ordered Ta0.5Nb0.5W in P2/m, No. 10
functional: vdW-DF-cx
density of states within about 0.2 eV of the Fermi level: 0.657 states/eV per atom

TiSnS4 in P-3m1
functional: GW (G₀W₀@PBE)
computed smallest direct gap: 1.609 eV

Y2Hf2O7 pyrochlore, at a pressure of 8 GPa
functional: DFT (PBEsol)
volume: 12 Å³ per atom

SiTi in I-4m2, on the lattice of SiSn
functional: DFT (r2SCAN)
density of states within about 0.2 eV of the Fermi level: 0.400 states/eV per atom
mean Fermi velocity: 3.132 10⁵ m/s

Sr2TiNbO6 in P4/mmm, +1.5% biaxial strain in the (001) plane
functional: DFT (r2SCAN)
lowest optical phonon at the zone centre (negative if imaginary): 29.92 cm⁻¹

GeSe2 in P-3m1
functional: MS2
density of states within about 0.2 eV of the Fermi level: 0.181 states/eV per atom
mean Fermi velocity: 2.994 10⁵ m/s

WTiSi2 in Pmc21
functional: rSCAN
computed band gap: 0.0 eV

tetragonal YOCl in P4/nmm, No. 129, under biaxial strain of +3% in the (001) plane
functional: rev-vdW-DF2
computed band gap: 4.9 eV

ordered Si1.5Ge1.5N4 in Pm, No. 6, under biaxial strain of +1% in the (001) plane
functional: DFT (PBE)
electron effective mass: 0.36 electron masses

SrScFeMnO6 in R3, No. 146
functional: PET-OMat-S (machine-learned potential)
elastic constant C44: 72.45 GPa

GaSc2N3 in P-3m1, No. 164
functional: DFT (PBE)
computed smallest direct gap: 2.020 eV

zincblende MoN
functional: PET-OMAD-S (machine-learned potential)
energy relative to the P63/mmc structure: 395.7 meV/atom

ordered Hf0.25Zr0.75O2 in I4/mmm, No. 139
functional: DFT (r2SCAN)
remark: doubtful
hole mass (harmonic mean over directions): 0.872 m_e

SnGe3Si8 in P3m1, No. 156, under biaxial strain of +2.4% in the (0001) plane
functional: DFT (PBEsol)
lattice constant a: 4.024 Å
lattice constant c: 19.38 Å
density: 3.430 g/cm³
mean distance to the nearest neighbour: 2.416 Å
shortest distance from Si to its first shell of neighbours: 2.361 Å
longest distance from Si to its first shell of neighbours: 2.599 Å

ZrTi6N7 in C2/m, -1.6% biaxial strain in the (001) plane
functional: optB88-vdW
computed band gap: 0.0 eV

NbNiAl2 in I-4m2, No. 119
functional: MACE-MPA-0 (machine-learned potential)
elastic constant C44: 48.21 GPa
Poisson's ratio (Hill average): 0.391